DFT results

Boltzmann transport at a constant relaxation time (r²SCAN's bands fitted to HSE06's, with spin-orbit coupling) gives MoTe2 (R3m, rhombohedral) (temperature: 900, bands: hse06, doping: 21) a Seebeck coefficient at 900 K and a hole concentration of 10²¹ cm⁻³ in the constant relaxation time approximation of 157 uV/K, a conductivity effective mass m*c at 900 K for a hole concentration of 10²¹ cm⁻³ of 1.29 m₀, a p-type Fermi surface complexity factor Nv*K* (10²¹ cm⁻³, 900 K) of 2.2, a maximum p-type power factor at 900 K (τ = 10 fs) of 53.9 μW/(cm K²), a p-type PF_max (best axis, 900 K, τ = 10 fs) of 77.6 μW/(cm K²) and a p-type power factor anisotropy at 900 K (best-axis peak over worst-axis value at the same doping) of 11.1.
Boltzmann transport at a constant relaxation time (r²SCAN's bands fitted to HSE06's, with spin-orbit coupling) gives ZrOTe (P4/nmm, tetragonal) (temperature: 900, bands: hse06, doping: 21) a Seebeck coefficient at 900 K and a hole concentration of 10²¹ cm⁻³ in the constant relaxation time approximation of 130 uV/K, a conductivity effective mass m*c at 900 K for a hole concentration of 10²¹ cm⁻³ of 0.61 m₀, a p-type Fermi surface complexity factor Nv*K* (10²¹ cm⁻³, 900 K) of 4.5, a maximum p-type power factor at 900 K (τ = 10 fs) of 78.0 μW/(cm K²), a p-type PF_max (best axis, 900 K, τ = 10 fs) of 112.4 μW/(cm K²) and a p-type power factor anisotropy at 900 K (best-axis peak over worst-axis value at the same doping) of 9.8.